Calculated properties

| Compound | Symmetry | Functional | Result |
|---|---|---|---|
| rhombohedral Cs$_{2}$OsO$_{4}$F$_{2}$ | No. 146 | HSE06, on r2SCAN's cells | pressure coefficient of the HSE06 band gap -119.8 meV per GPa |
| sulvanite-type copper tantalum telluride | - | HSE06, on r2SCAN's cells | pressure coefficient of the HSE06 band gap -54.1 meV per GPa |
| orthorhombic BaLuCuTe$_{3}$ | No. 63 | HSE06, on r2SCAN+rVV10's cells | pressure coefficient of the HSE06 band gap -65.4 meV per GPa |
| orthorhombic CsYMgTeSe$_{2}$ | No. 63 | HSE06, on r2SCAN+rVV10's cells | pressure coefficient of the HSE06 band gap -71.9 meV per GPa; volume deformation potential a$_{V}$ of the HSE06 bandgap 1.51 eV |
| Cs3Au2N3 | P-3m1 | HSE06, on r2SCAN+rVV10's cells | pressure coefficient of the HSE06 band gap 7.4 meV per GPa |
| chalcopyrite InAlAs$_{2}$ | No. 122 | HSE06, on r2SCAN+rVV10's cells | pressure coefficient of the HSE06 band gap 103.9 meV per GPa |
| trigonal Li$_{3}$LaSb$_{2}$ | No. 164 | HSE06, on r2SCAN's cells | pressure coefficient of the HSE06 band gap -50.7 meV per GPa; volume deformation potential a$_{V}$ of the HSE06 bandgap 2.19 eV |
| cubic Rb$_{2}$ScGaCl$_{6}$ | No. 225 | HSE06, on r2SCAN+rVV10's cells | pressure coefficient of the HSE06 band gap -277.3 meV per GPa |
| monoclinic In$_{2}$PaF$_{7}$ | No. 15 | HSE06, on r2SCAN's cells | pressure coefficient of the HSE06 band gap -113.6 meV per GPa; volume deformation potential a$_{V}$ of the HSE06 bandgap 2.93 eV |
| tetragonal Ca$_{2}$HgAs$_{2}$ | No. 139 | HSE06, on r2SCAN's cells | pressure coefficient of the HSE06 band gap -106.0 meV per GPa |
| hexagonal KCuTe | No. 194 | HSE06, on r2SCAN+rVV10's cells | pressure coefficient of the HSE06 band gap 119.2 meV per GPa |
| rhombohedral calcium nitride bromide | No. 166 | HSE06, on r2SCAN's cells | pressure coefficient of the HSE06 band gap -24.8 meV per GPa; volume deformation potential a$_{V}$ of the HSE06 bandgap 1.51 eV |
| triclinic Y$_{6}$RuI$_{10}$ | No. 2 | HSE06, on r2SCAN+rVV10's cells | pressure coefficient of the HSE06 band gap -64.5 meV per GPa; volume deformation potential a$_{V}$ of the HSE06 bandgap 1.33 eV |
| tetragonal CsNaTe | No. 129 | HSE06, on r2SCAN's cells | pressure coefficient of the HSE06 band gap 193.2 meV per GPa |
| Cs2PtI6 | Fm-3m | HSE06, on r2SCAN+rVV10's cells | pressure coefficient of the HSE06 band gap -208.7 meV per GPa; volume deformation potential a$_{V}$ of the HSE06 bandgap 3.03 eV |
| orthorhombic CsCu$_{2}$I$_{3}$ | No. 63 | HSE06, on r2SCAN's cells | pressure coefficient of the HSE06 band gap 43.7 meV per GPa |
| rhombohedral Cs$_{2}$OsO$_{4}$Cl$_{2}$ | No. 160 | HSE06, on r2SCAN+rVV10's cells | pressure coefficient of the HSE06 band gap 125.9 meV per GPa |
| triclinic Cs$_{2}$RbAs$_{7}$ | No. 1 | HSE06, on r2SCAN's cells | pressure coefficient of the HSE06 band gap -110.5 meV per GPa |
| tetragonal CsCaSb | No. 129 | HSE06, on r2SCAN's cells | pressure coefficient of the HSE06 band gap 240.1 meV per GPa |
| CsYMgTe3 | Cmcm | HSE06, on r2SCAN+rVV10's cells | pressure coefficient of the HSE06 band gap -116.3 meV per GPa; volume deformation potential a$_{V}$ of the HSE06 bandgap 2.34 eV |
| monoclinic thallium tetrachloroaurate | No. 15 | HSE06, on r2SCAN+rVV10's cells | pressure coefficient of the HSE06 band gap -202.5 meV per GPa |
| orthorhombic dicalcium stannide | - | HSE06, on r2SCAN's cells | pressure coefficient of the HSE06 band gap -145.3 meV per GPa |